B$_3$Al$_5$N$_8$ (Pm, #6) by r²SCAN (remark: without LO-TO splitting) -> top optical phonon 1009 cm⁻¹
niobium indium carbide MAX phase, biaxially strained by -0.75% in the (11$\bar{2}$0) plane by r²SCAN -> lattice constant a 3.168 Å, lattice constant c 14.34 Å, density 8.282 g/cm³, mean distance to the nearest neighbour 2.388 Å, shortest distance from In to its first shell of neighbours 3.019 Å, longest distance from In to its first shell of neighbours 3.198 Å [measured: unstrained Nb2InC (P63/mmc): a = 3.17, c = 14.37 Å, density 8.3 g/cm³]
Fe2Co3Ag3 (P4mm) by EAM (force field) -> volume 14 Å³ per atom
CaCsI$_2$Br (Pmmm, #47), +2% biaxial strain parallel to (001), zero out-of-plane strain by HSE06@PBE -> calculated smallest direct gap 4.717 eV
InLiCs$_2$Cl$_6$ (P4/mmm, #123), biaxially strained by +1.6% in the (001) plane by GGA-PBEsol -> hole mass (harmonic mean over directions) 1.875 m_e, energy relative to the unstrained cell 2.156 meV/atom, mean in-plane stress, positive in tension 0.906 GPa
RuCoNiGe6 (P3m1) by GGA-PBEsol -> density 7.814 g/cm³, mean distance to the nearest neighbour 2.434 Å, lattice constant a 4.015 Å, lattice constant c 9.963 Å, mean distance from the Ge site to its first shell of neighbours 2.654 Å
CoIr2NiSi4 (Pm) by WC -> density of states within about 0.2 eV of the Fermi level 0.304 states/eV per atom
rutile titania (P4$_2$/mnm, #136), biaxially strained by +0.75% in the (001) plane by r²SCAN -> lowest optical phonon at the zone centre (negative if imaginary) 97.31 cm⁻¹
ordered In$_{0.5}$Ga$_{0.5}$FeO$_3$ (P$\bar{3}$m1, #164), biaxially strained by +0.75% in the (10$\bar{1}$0) plane by GGA-PBE -> lattice constant c 12.29 Å, density 5.665 g/cm³, mean distance to the nearest neighbour 2.004 Å, shortest distance from Ga to its first shell of neighbours 2.096 Å, longest distance from Ga to its first shell of neighbours 2.131 Å, strain normal to the (10-10) plane -0.822 %
Mg6FeNiO8 (Fm-3m) by SevenNet-l3i5 (machine-learned potential) (remark: not the ground state; without LO-TO splitting) -> top optical phonon 501 cm⁻¹
V$_3$HfO$_8$ (Pmmm, #47) by optB88-vdW -> net moment 0.2 μB per atom
ordered AlP$_{0.5}$As$_{0.25}$Sb$_{0.25}$ (R3m, #160) by PET-OMat-S (machine-learned potential) -> bulk modulus 66 GPa
SmSI-type hafnium nitride chloride, +1.5% biaxial strain parallel to (0001), zero out-of-plane strain by PBE+D3(BJ) -> lowest optical phonon at the zone centre (negative if imaginary) 107.2 cm⁻¹, mean electronic relative permittivity 5.046, long-wavelength refractive index (mean over directions) 2.246, birefringence (extraordinary less ordinary index) -0.372
PbTiPBr, isolated sheet, lattice parameters set to ZrPbPBr values by HSE -> calculated band gap 0.0 eV
CuPt-type GaAs$_{0.5}$Sb$_{0.5}$ by PET-OMat-S (machine-learned potential) -> volume 27 Å³ per atom
WVS₄ (P-6m2) by PBE+D3(BJ) -> net moment 0.1 μB per atom